Simulation summary

We ran TM on Bi_Se (site 4 of 6) in O1 Se3 Te1 (#1) (1 in 18) (remark: doubtful: it includes the strain energy of another functional's geometry) and found that its substitution energy is 0.75 eV.

When Cr substituting for V in V2W (Fd-3m) (1 in 16) is calculated with r2SCAN+rVV10 (remark: doubtful: it includes the strain energy of another functional's geometry), the substitution energy is 0.40 eV.

We ran TM on Sn_Ga (site 2 of 3) in Al1 As2 Ga3 Sb2 (#1) (1 in 12) (remark: doubtful: it includes the strain energy of another functional's geometry) and found that its substitution energy is 0.98 eV.

We ran HSE on Sb substituting for Al in Pt3Al (I4/mcm) (1 in 8) (remark: doubtful) and found that its substitution energy is 1.87 eV.

We ran r²SCAN on Co substituting for Hf in rock-salt HfN (Fm-3m) (1 in 16) (remark: doubtful: a missing or small moment may come from starting with too little spin, or none) and found that its substitution energy is 4.70 eV.

We ran r²SCAN on Pd_Au (14-fold site) in Au3 Cu1 Mg4 (#166) (1 in 12) and found that its substitution energy is -0.25 eV.

When Rh_Mg in rock-salt MgO (1 in 27) is calculated with r²SCAN, the substitution energy is 5.88 eV.

When Si_Bi (next to 3 S and 3 Te) in Bi3 S4 Sb3 Te5 (#1) (1 in 6) is calculated with HSE06+D3(BJ) (remark: doubtful), the substitution energy is 0.71 eV.

When Cd substituting for Ga (site 2 of 5) in Y2PdGa7 (P-4m2) (1 in 28) is calculated with HSE, the substitution energy is 0.05 eV.

We ran PET-OMat-S (machine-learned potential) on Si_Ag in chalcopyrite AgInSe2 (1 in 10) and found that its substitution energy is 1.67 eV.

We ran LAK on Te substituting for As (next to 1 Al and 3 Ga) in Ga3Al2As3Sb2 (Cm) (1 in 9) (remark: doubtful: it includes the strain energy of another functional's geometry) and found that its substitution energy is 1.21 eV.

We ran MACE-MPA-0 (machine-learned potential) on As_Sn (next to 4 Si) in ordered Si0.5Ge0.25Sn0.25 (#1) (1 in 8) and found that its substitution energy is -0.53 eV.

When Nb substituting for Zr in Zr2GaSb3 (P-4m2) (1 in 8) is calculated with HSE (remark: doubtful: it includes the strain energy of another functional's geometry), the substitution energy is 0.98 eV.

When Te_Sb in Cd1 Sb2 (#98) (1 in 16) is calculated with HSE (remark: doubtful: it includes the strain energy of another functional's geometry), the substitution energy is 0.21 eV.

We ran SG4 on Pt_Pd (site 2 of 5) in Au1 Pd12 Sn3 (#123) (1 in 24) (remark: doubtful: it includes the strain energy of another functional's geometry) and found that its substitution energy is 0.14 eV.

When Cd substituting for Ga in Zn2GaNO2 (Cmc21) (1 in 6) is calculated with r²SCAN, the substitution energy is 3.94 eV.

When In_Mg (next to 2 Ag, 6 Au and 6 Mg) in Ag2 Au2 Mg3 (#12) (1 in 12) is calculated with PET-OMat-S (machine-learned potential), the substitution energy is 0.65 eV.

When Au_Pt in H5 K3 Pt1 (#127) (1 in 4) is calculated with HSE (remark: doubtful: it includes the strain energy of another functional's geometry), the substitution energy is 2.87 eV.

We ran HSE on Hf_Mo in ordered W0.5Mo0.5Si (#99) (1 in 8) (remark: doubtful: it includes the strain energy of another functional's geometry) and found that its substitution energy is 0.79 eV.

We ran MACE-MPA-0 (machine-learned potential) on Sc_Ta in Ta1 Te4 (#15) (1 in 6) and found that its substitution energy is -1.47 eV.

When a vanadium atom occupying a Ta lattice site (site 3 of 4) in ordered Ta0.8Nb0.2N (#8) (1 in 12) is calculated with HSE (remark: doubtful: it includes the strain energy of another functional's geometry), the substitution energy is 0.22 eV.

We ran r²SCAN on Zn substituting for Au (next to 9 Au and 3 Cu) in Au5Cu (P-62m) (1 in 30) (remark: doubtful) and found that its substitution energy is -0.56 eV.

When Ni_Ag in Ag2 Au1 In1 (#139) (1 in 18) is calculated with PET-OMat-S (machine-learned potential), the substitution energy is 0.43 eV.

When O_F (site 2 of 3) in F5 Pd2 (#2) (1 in 20) is calculated with AM05 (remark: doubtful: it includes the strain energy of another functional's geometry), the substitution energy is 1.61 eV.

We ran r²SCAN on Bi_Ti in NiAs-type TiS (1 in 18) and found that its substitution energy is 5.89 eV.

When C_B in As1 B1 Ba2 Pd6 (#166) (1 in 4) is calculated with HSE, the substitution energy is 1.71 eV.

We ran PET-OMat-S (machine-learned potential) on Hf_Zr in Ca4 N8 Ta1 Zr3 (#166) (1 in 6) and found that its substitution energy is -0.25 eV.

We ran r2SCAN+SOC on Sb_Sn in Nb1 Ni1 Sn1 (#194) (1 in 12) (remark: doubtful: it includes the strain energy of another functional's geometry) and found that its substitution energy is 0.04 eV.

When Al_Ga in Ga1 N1 Y3 (#166) (1 in 7) is calculated with r2SCAN+rVV10, the substitution energy is 0.35 eV.

We ran HSE on Mo_W (site 2 of 2) in C5 Ta2 W3 (#8) (1 in 9) and found that its substitution energy is 0.02 eV.

When Pb_Bi in Bi2 O1 S2 (#72) (1 in 12) is calculated with optB88-vdW, the substitution energy is 0.46 eV.

When Zr_Ti (site 1 of 2) in Mo3 N6 Nb1 Ti2 (#146) (1 in 8) is calculated with WC (remark: doubtful: it includes the strain energy of another functional's geometry), the substitution energy is 0.71 eV.